Computed values

r2SCAN+rVV10 predicts that the (001) surface of SnClF (space group Pnma) has an ionization potential (IP) of 6.7 eV.
r2SCAN predicts that the (11-1) MgHgF4 surface (space group P21/c) has an ionization potential (IP) of 8.1 eV.
r2SCAN gives the (100) NaSr4B3N6 surface (space group Im-3m) an ionization potential (IP) of 1.8 eV.
r2SCAN predicts that the (112) NaCa2LaF8 surface (space group I4/mmm) has an ionization potential (IP) of 8.3 eV.
r2SCAN+rVV10 gives the (101) ZrGe2O6 surface (space group P42/mnm) an ionization potential (IP) of 7.8 eV.
r2SCAN+rVV10 predicts that the (011) paraelectric tin thiohypodiphosphate surface has an ionization potential (IP) of 5.9 eV.
r2SCAN gives the (100) surface of Na3Cd2Cl7 (space group Cmc21) an ionization potential (IP) of 7.3 eV.
r2SCAN+rVV10 gives the (011) KBaPSe4 surface (space group Pnma) an ionization potential (IP) of 4.7 eV.
r2SCAN predicts that the (20-1) In4SnO8 surface (space group C2/m) has an ionization potential (IP) of 7.5 eV.
r2SCAN+rVV10 gives the (010) AuGaSe2 surface (space group Cc) an ionization potential (IP) of 5.7 eV.
r2SCAN predicts that the (011) YSb5O14 surface (space group Pnma) has an ionization potential (IP) of 6.7 eV.
r2SCAN gives the (110) SnAs4O12 surface (space group Pbcn) an ionization potential (IP) of 7.9 eV.
r2SCAN predicts that the (21-34) Sc3GaO6 surface (space group R-3) has an ionization potential (IP) of 5.7 eV.
r2SCAN predicts that the (010) Rb2Pb2Pt2O7 surface (space group P-1) has an ionization potential (IP) of 3.4 eV.
In experiments on GaS (P63/mmc), the ionisation energy is 6.5 eV. r2SCAN+rVV10 predicts that the (0001) facet of GaS (gallium(II) sulfide) (space group R-3m) has an ionization potential (IP) of 6.1 eV.
r2SCAN gives the (110) PaVO5 surface (space group C2/c) an ionization potential (IP) of 8.7 eV.